DFT results

Crystal	Space group	System	Method	Electron density-of-states effective mass (HSE06) [m_e]
Hg4InGa7O16	R-3m, #166	carriers: electrons	HSE06 with spin-orbit coupling where it matters, at 300 K	0.21